According to DFT (r2SCAN), PbF2 [P41212] has an electron band mass of 0.69 m₀.